Simulation summary

r2SCAN meta-GGA predicts that Si [Fd-3m] (in shear on (001) along [100], other stresses relaxed) (remark: past the first instability in r2SCAN) has a lowest phonon frequency at 24.5% shear strain (small-supercell wavevectors, translational modes excluded, negative if imaginary) of 3.75 THz.
HSE06 on r²SCAN+rVV10 geometries predicts that Ga-doped layered hexagonal Al0.75Sc0.25N (8.33% of cation sites, layers held flat) (clamped to the wurtzite phase's (0001) plane at -2% biaxial strain, one quasi-random Al32Sc12Ga4N48 cell) (remark: not checked against measurements) has a highest occupied eigenvalue with the wurtzite film's set to zero (anion alignment) of 1.56 eV and a bottom of the conduction band relative to that in the wurtzite film after aligning at the anion sites of -0.39 eV.